{"compound": "(CH3)3CNH2/Ru(0001) precovered with dmpd at a density of 1.3 nm⁻²", "system": "1.59 nm² cell, dmpd: 2,4-dimethylpentadienyl", "method": "optB88-vdW//rev-vdW-DF2", "remark": "the same calculation in rev-vdW-DF2 missed its lab check on clean surfaces", "adsorption energy ΔE_ads (exothermic negative) [eV]": -1.35}